Calculations on the wet-chemical oxidation by aqueous H$_2$O$_2$ of the Si-Si bond of SiHF-Si on a Si(100)-like edge of a 10-atom Si cage cluster passivated with H (multistep oxidation in 1 M etchant with 3 extra explicit solvent waters) with ωB97M-V/C-PCM//B3LYP-D4 (remark: this method missed its lab check; in ωB97M-V/SMD it lies below a neighboring minimum, so is no barrier from that side) yield a Gibbs energy of the first transition state relative to the separated reactants (Si-O forms and H transfer, 25 °C) of 45.1 kJ/mol.
With PBE0-D3(BJ)/SMD//B3LYP-D4, we obtain for the aqueous cleavage of the Hf-N bond of Hf(NH2)3-NHHf(NH2)3 (a cluster model of a nitrogen-rich nitride of Hf) by HF2⁻ (3 further explicit waters, etchant at 1 mol/L, a path on which the metal first binds the new group) (remark: this method missed its lab check; in ωB97M-V/SMD it lies below a neighboring minimum, so is no barrier from that side; includes the metal's uptake of water; the metal may hold too few waters; forms with a further bridge, which can be much lower, were left out) a Gibbs energy of the first transition state relative to the separated reactants (Hf-F forms, 25 °C) of -299.7 kJ/mol.